{"formula": "LaAcN2", "sg": "Pna2_1", "case": "atoms: as cut", "xc": "G₀W₀@r2SCAN", "computed fundamental band gap from G₀W₀ [eV]": 1.58}
{"formula": "Ga2AlGe3As3O18", "sg": "P321", "xc": "G₀W₀@r2SCAN", "computed fundamental band gap from G₀W₀ [eV]": 3.30}
{"formula": "Li2(NH3)2Te", "sg": "P-3m1", "xc": "G₀W₀@r2SCAN", "computed fundamental band gap from G₀W₀ [eV]": 2.94}
{"formula": "palmierite-type Ba3Nb2O8", "xc": "G₀W₀@r2SCAN", "computed fundamental band gap from G₀W₀ [eV]": 6.76}